Simulation summary

We ran GGA-PBE on a HfMoN<sub>2</sub>(11-20) slab (P-6m2, no. 187) (4.4 Å thick film) and found that its mean distance to the nearest neighbour is 2.113 Å, its distance between the film's outermost nuclei is 2.990 Å and its shortest distance between two atoms is 2.072 Å.